Computed values

1. LaTcPO in P4/nmm: r2SCAN density ρ 6.61 g/cm3, decomposition energy ΔEd (compound minus competing phases) -46 meV/atom, atomisation energy per atom 6.22 eV per atom, DOS at EF 0.48 per eV per atom
2. olivine-type MgCaGeO₄: r2SCAN density ρ 3.73 g/cm3, decomposition energy ΔEd (compound minus competing phases) 0 meV/atom, atomisation energy per atom 5.40 eV per atom